Simulation summary

- delafossite CuRhO2 (No. 166), point defect Rh(Cu): r2SCAN with HSE06 band edges (remark: further charges may be stable) (0/+1) level relative to the valence band maximum 0.75 eV, (0/+1) level's depth below the conduction band minimum 1.50 eV, (-1/0) level relative to the valence band maximum 1.51 eV, (-1/0) level's depth below the conduction band minimum 0.74 eV
- ScAlO3 perovskite, point defect Al(Sc): r2SCAN with HSE06 band edges (remark: further charges may be stable) emission linewidth at 300 K for electron capture by the +1 charge state 0.81 eV